With HSE06, we obtain for a (001) slab of NbRhNi₂ (space group Pmmn) (d_slab = 9.2 Å) a theoretical energy band gap of 0.00 eV.
Calculations on a (10-10) slab of GaAl₂C (space group P6₃/mmc) (d_slab = 10.6 Å) with GAM yield a DOS within ~0.2 eV of EF of 0.237 states/eV per atom.
With SevenNet-0 (machine-learned potential), we obtain for neutral Vac_Mg (site 1 of 3) in ordered Mg₀.₃₇₅Cd₀.₆₂₅Te (space group Pm) (pure-element reservoirs, 32-atom supercell) a formation enthalpy of 2.32 eV.
Calculations on ordered Cs₂Rb₂Zn₀.₅Hg₀.₅Bi₂ (space group C2/m) with PBEsol yield a me* of 0.22 mₑ.
With PBEsol, we obtain for Rb₂AgTaS₄ (space group P-1) (remark: doubtful: it relaxed to a cell whose proportions differ from the given one's by over 8%) a theoretical largest spacing between adjacent energy levels near the Fermi level of 2.478 eV and a theoretical highest occupied to lowest unoccupied eigenvalue gap of 2.478 eV.
Calculations on In4Bi3Sb (space group P-43m) with HSE06 yield a theoretical energy band gap of 0.00 eV.
Calculations on Ba2CaUO6 (space group P21/c) with HSE06 yield a formation energy of -3.26 eV atom⁻¹. Experiment gives Ba2CaUO6 (perovskite type) a formation enthalpy of -3.4159 eV/atom (298.15 K, solution calorimetry).
With WC, we obtain for a (110) slab of MgYAu₂ (space group P4/mmm) (d_slab = 4.8 Å) a theoretical energy band gap of 0.00 eV.
With r2SCAN, we obtain for a (100) slab of ZrCoBC (roughly 10 angstroms thick, using the ordered phase's crystallographic axes, outermost cobalt atoms replaced by manganese) a DOS within ~0.2 eV of EF of 0.422 states/eV per atom, a DOS spin polarization near EF of -28.89 % and a largest local magnetic moment (spin contribution) of 3.492 Bohr magnetons.
Calculations on an isolated sheet of Mg₂VI₆ (space group C2/m) (1-layer) with EV93 (remark: doubtful) yield a hole effective mass (harmonic mean over directions) of 3.962 mₑ.
Calculations on a (11-20) slab of YAgAl (space group P-6m2) (d_slab = 6.9 Å) with HSE12s yield a theoretical energy band gap of 0.00 eV.
With SevenNet-l3i5 (machine-learned potential), we obtain for NbVO₄ (space group Pmc2₁) a highest phonon frequency at q = 0 for the cell used in the calculation of 698.6 cm-1.